Simulation summary

Crystal; Symmetry; Case; Theory; Result
Ag1 Al3; P4/mmm, No. 123; at the lattice parameters of Ru3Ag; r2SCAN; "elastic constant C13 106.5 GPa; elastic constant C33 238.3 GPa; elastic constant C44 70.41 GPa; direction-averaged Drude plasma frequency 9.197 eV; ab-plane unscreened plasma frequency 9.911 eV; c-axis Drude plasma frequency 7.571 eV"
C2 Ta1 Zr1; P4/mmm, No. 123; -; PBEsol; "elastic constant C13 113.2 GPa; elastic constant C33 664.3 GPa; elastic constant C44 186.4 GPa; direction-averaged Drude plasma frequency 6.353 eV; ab-plane unscreened plasma frequency 6.249 eV; c-axis Drude plasma frequency 6.556 eV"
Mo1 N1 Ti1; P3m1, No. 156; -; PBEsol; "elastic constant C13 158.6 GPa; elastic constant C33 445.3 GPa; elastic constant C44 105.4 GPa; direction-averaged Drude plasma frequency 4.896 eV; ab-plane unscreened plasma frequency 4.785 eV; c-axis Drude plasma frequency 5.112 eV"
Al1 As1 B2 P2; I-4m2, No. 119; -; LDA; "elastic constant C13 73.28 GPa; elastic constant C33 257.3 GPa; elastic constant C44 106.8 GPa; isotropic Poisson ratio (VRH) 0.200; H_V (empirical estimate) 14.29 GPa; polycrystalline longitudinal sound velocity 8.479 km s⁻¹"